crystal & space group & system & method & theoretical bandgap of the photodiode absorber [eV] \\
\hline
Ag2InGaTe2Se2 & C2 & wavelength: 450, thickness: 2000, diameter: 20, bias: 3, gap: HSE06, bands: semilocal & HSE06, with r²SCAN's spin-orbit correction & 1.01 \\